Simulation summary

Q: What does binary-encounter-Bethe (BEB) theory on G0W0 levels//ωB97X-D3(BJ) give for gaseous Fe(CO)4(CNMe) (name: tetracarbonyl(methyl isocyanide)iron) (remark: not checked against measurements)?
A: The peak electron-impact total ionization cross section (TICS) is 22.8 Å² and the peak position of the electron-impact ionization cross section is 92 eV.

Task: estimate the binary-encounter-Bethe (BEB) theory on Hartree-Fock orbitals with an ωB97M-V threshold result for gaseous AlBrI (name: bromoiodoaluminium) (remark: this method missed its lab check).
Answer: peak electron-impact total ionization cross section (TICS) 12.4 Å²

Task: estimate the binary-encounter-Bethe (BEB) theory on G0W0 levels//ωB97X-D3(BJ) result for gaseous SeHPh (name: hydrido(phenyl)selenium) (remark: this method missed its lab check).
Answer: peak electron-impact total ionization cross section (TICS) 18.8 Å²

Q: What does binary-encounter-Bethe (BEB) theory on Hartree-Fock orbitals with an ωB97M-V threshold give for gaseous ZnMe(OSiH3) (name: methyl(siloxo)zinc) (remark: this method missed its lab check)?
A: The peak electron-impact total ionization cross section (TICS) is 10.9 Å².

Task: estimate the binary-encounter-Bethe (BEB) theory on Hartree-Fock orbitals with an ωB97M-V threshold result for gaseous Si(NH2)(OMe)2 (name: amidodimethoxosilicon) (remark: this method missed its lab check).
Answer: peak electron-impact total ionization cross section (TICS) 13.7 Å²

Q: What does binary-encounter-Bethe (BEB) theory on G0W0 levels//ωB97X-D3(BJ) give for gaseous Ir(iPr-amd)(C2H4) (name: (N,N'-diisopropylacetamidinato)(ethylene)iridium) (remark: not checked against measurements)?
A: The peak electron-impact total ionization cross section (TICS) is 43.7 Å² and the peak position of the electron-impact ionization cross section is 70 eV.

Task: estimate the binary-encounter-Bethe (BEB) theory on Hartree-Fock orbitals with an ωB97M-V threshold result for gaseous GaMe(NHtBu) (name: (tert-butylamido)(methyl)gallium) (remark: this method missed its lab check).
Answer: peak electron-impact total ionization cross section (TICS) 18.9 Å²

Task: estimate the binary-encounter-Bethe (BEB) theory on G0W0 levels//ωB97X-D3(BJ) result for gaseous CHF2CH2 (name: 2,2-difluoroethyl radical) (remark: this method missed its lab check).
Answer: peak electron-impact total ionization cross section (TICS) 6.95 Å²

Q: What does binary-encounter-Bethe (BEB) theory on G0W0 levels//ωB97X-D3(BJ) give for gaseous SnF3(OH) (name: trifluoro(hydroxo)tin) (remark: this method missed its lab check)?
A: The peak electron-impact total ionization cross section (TICS) is 8.27 Å².

Q: What does binary-encounter-Bethe (BEB) theory on Hartree-Fock orbitals with an ωB97M-V threshold give for gaseous AlMe(vinyl) (name: methyl(vinyl)aluminium) (remark: this method missed its lab check)?
A: The peak electron-impact total ionization cross section (TICS) is 11.6 Å².

Task: estimate the binary-encounter-Bethe (BEB) theory on G0W0 levels//ωB97X-D3(BJ) result for gaseous SiH(NSi2H6) (name: (disilylamido)hydridosilicon) (remark: this method missed its lab check).
Answer: peak electron-impact total ionization cross section (TICS) 14.8 Å²

Task: estimate the binary-encounter-Bethe (BEB) theory on G0W0 levels//ωB97X-D3(BJ) result for gaseous GaH(OH) (name: hydrido(hydroxo)gallium) (remark: this method missed its lab check).
Answer: peak electron-impact total ionization cross section (TICS) 5.83 Å²

Task: estimate the binary-encounter-Bethe (BEB) theory on G0W0 levels//ωB97X-D3(BJ) result for gaseous Mg(OH)(OEt) (name: ethoxo(hydroxo)magnesium) (remark: this method missed its lab check).
Answer: peak electron-impact total ionization cross section (TICS) 12.7 Å²

Task: estimate the binary-encounter-Bethe (BEB) theory on Hartree-Fock orbitals with an ωB97M-V threshold result for gaseous PF2 (name: phosphorus difluoride) (remark: this method missed its lab check).
Answer: peak electron-impact total ionization cross section (TICS) 4.70 Å²

Q: What does binary-encounter-Bethe (BEB) theory on G0W0 levels//ωB97X-D3(BJ) give for gaseous GaCl2(SMe) (name: dichloro(methanethiolato)gallium) (remark: this method missed its lab check)?
A: The peak electron-impact total ionization cross section (TICS) is 16.0 Å².

Q: What does binary-encounter-Bethe (BEB) theory on G0W0 levels//ωB97X-D3(BJ) give for gaseous Si(OH)(OtBu)3 (name: tris(tert-butoxy)(hydroxy)silane) (remark: this method missed its lab check)?
A: The peak electron-impact total ionization cross section (TICS) is 44.8 Å².

Q: What does binary-encounter-Bethe (BEB) theory on G0W0 levels//ωB97X-D3(BJ) give for gaseous GeH2F (name: fluorogermyl radical) (remark: this method missed its lab check)?
A: The peak electron-impact total ionization cross section (TICS) is 5.21 Å².

Task: estimate the binary-encounter-Bethe (BEB) theory on G0W0 levels//ωB97X-D3(BJ) result for gaseous SiCl3(acac) (name: (acetylacetonato)trichlorosilane) (remark: this method missed its lab check).
Answer: peak electron-impact total ionization cross section (TICS) 28.1 Å²

Task: estimate the binary-encounter-Bethe (BEB) theory on Hartree-Fock orbitals with an ωB97M-V threshold result for gaseous ZnEt(NMe2) (name: (dimethylamido)(ethyl)zinc) (remark: this method missed its lab check).
Answer: peak electron-impact total ionization cross section (TICS) 16.6 Å²

Q: What does binary-encounter-Bethe (BEB) theory on Hartree-Fock orbitals with an ωB97M-V threshold give for gaseous InCl2I (name: dichloroiodoindium) (remark: this method missed its lab check)?
A: The peak electron-impact total ionization cross section (TICS) is 14.3 Å².

Task: estimate the binary-encounter-Bethe (BEB) theory on G0W0 levels//ωB97X-D3(BJ) result for gaseous MoO(OMe)2 (name: dimethoxooxomolybdenum) (remark: not checked against measurements; a ground state's spin is unsure).
Answer: peak electron-impact total ionization cross section (TICS) 16.6 Å² and peak position of the electron-impact ionization cross section 82 eV

Task: estimate the binary-encounter-Bethe (BEB) theory on Hartree-Fock orbitals with an ωB97M-V threshold result for gaseous AlMe3(C2H4) (name: (ethylene)trimethylaluminium) (remark: this method missed its lab check).
Answer: peak electron-impact total ionization cross section (TICS) 17.7 Å²

Q: What does binary-encounter-Bethe (BEB) theory on G0W0 levels//ωB97X-D3(BJ) give for gaseous AlH2Et (name: ethyldihydridoaluminium) (remark: this method missed its lab check)?
A: The peak electron-impact total ionization cross section (TICS) is 10.3 Å².

Q: What does binary-encounter-Bethe (BEB) theory on Hartree-Fock orbitals with an ωB97M-V threshold give for gaseous GaH(PH3) (name: hydrido(phosphine)gallium) (remark: this method missed its lab check)?
A: The peak electron-impact total ionization cross section (TICS) is 9.13 Å².

Task: estimate the binary-encounter-Bethe (BEB) theory on G0W0 levels//ωB97X-D3(BJ) result for gaseous CuCl(PF3) (name: chloro(trifluorophosphine)copper) (remark: not checked against measurements).
Answer: peak electron-impact total ionization cross section (TICS) 12.3 Å² and peak position of the electron-impact ionization cross section 106 eV

Task: estimate the binary-encounter-Bethe (BEB) theory on G0W0 levels//ωB97X-D3(BJ) result for gaseous LaCl2(NCO) (name: dichloro(isocyanato)lanthanum) (remark: not checked against measurements).
Answer: peak electron-impact total ionization cross section (TICS) 16.9 Å² and peak position of the electron-impact ionization cross section 74 eV

Task: estimate the binary-encounter-Bethe (BEB) theory on G0W0 levels//ωB97X-D3(BJ) result for gaseous ZnCl2(thf) (name: dichloro(tetrahydrofuran)zinc) (remark: this method missed its lab check).
Answer: peak electron-impact total ionization cross section (TICS) 21.2 Å²

Q: What does binary-encounter-Bethe (BEB) theory on Hartree-Fock orbitals with an ωB97M-V threshold give for gaseous CrO2Et2 (name: diethyldioxochromium) (remark: not checked against measurements; its ionization threshold is unsure)?
A: The peak electron-impact total ionization cross section (TICS) is 15.9 Å² and the peak position of the electron-impact ionization cross section is 86 eV.

Task: estimate the binary-encounter-Bethe (BEB) theory on G0W0 levels//ωB97X-D3(BJ) result for gaseous AlCpH2 (name: (cyclopentadienyl)dihydridoaluminium) (remark: this method missed its lab check).
Answer: peak electron-impact total ionization cross section (TICS) 15.7 Å²

Task: estimate the binary-encounter-Bethe (BEB) theory on G0W0 levels//ωB97X-D3(BJ) result for gaseous SiF2(OMe) (name: difluoro(methoxo)silicon) (remark: this method missed its lab check).
Answer: peak electron-impact total ionization cross section (TICS) 9.23 Å²

Q: What does binary-encounter-Bethe (BEB) theory on Hartree-Fock orbitals with an ωB97M-V threshold give for gaseous SnCl2(CO) (name: carbonyldichlorotin) (remark: this method missed its lab check)?
A: The peak electron-impact total ionization cross section (TICS) is 12.6 Å².

Task: estimate the binary-encounter-Bethe (BEB) theory on Hartree-Fock orbitals with an ωB97M-V threshold result for gaseous SnH3(NMe2) (name: (dimethylamido)trihydridotin) (remark: this method missed its lab check).
Answer: peak electron-impact total ionization cross section (TICS) 12.9 Å²